Calculated properties

Ni2GeSi(010) slab (P21/m), thickness t = 6.7 Å
functional: LDA
remark: doubtful: it includes the strain energy of another functional's geometry
E_surf: 2.17 J m-2

Fe3Sn(110) slab (Fm-3m), thickness t = 6.3 Å
functional: RPBE
remark: doubtful: it includes the strain energy of another functional's geometry
E_surf: 1.55 J m-2

Mn3Ir(10-10) slab (P63/mmc), thickness t = 8.9 Å
functional: WC
remark: doubtful: it includes the strain energy of another functional's geometry
E_surf: 3.10 J m-2

hcp Ag (P63/mmc), (0001) surface, 7.2 Å film
functional: r2SCAN
remark: doubtful: it includes the strain energy of another functional's geometry
E_surf: 0.94 J m-2
experimental value: Ag (Fm-3m): mean surface energy 1.14 J/m²

orthorhombic palladium monogermanide(010) slab, thickness t = 5.4 Å
functional: PBE
remark: doubtful: it includes the strain energy of another functional's geometry
E_surf: 1.13 J m-2

In2GaP3 (P3m1), (11-20) surface, 10.1 Å film
functional: PBEsol
E_surf: 0.69 J m-2

Nb2Cr2CN(110) slab (P4mm), thickness t = 6.4 Å
functional: r2SCAN
remark: doubtful
E_surf: 2.07 J m-2

CsPbBr3 (cesium lead bromide) (I4/mcm), (100) surface, thickness t = 4.2 Å
functional: LDA
remark: doubtful: it includes the strain energy of another functional's geometry
E_surf: 0.26 J m-2

TaNbC2(11-20) slab (P-6m2), thickness t = 7.4 Å
functional: PBEsol
E_surf: 2.56 J m-2

Ta2VC3(110) slab (I4/mmm), thickness t = 8.7 Å
functional: PET-OMat-S (machine-learned potential)
E_surf: 1.13 J m-2

GaAlN2(010) slab (Cm), thickness t = 4.8 Å
functional: PBE
E_surf: 2.02 J m-2

palladosilicide (palladium silicide), (10-10) surface, thickness t = 22.4 Å
functional: PET-OMAD-S (machine-learned potential)
E_surf: 1.69 J m-2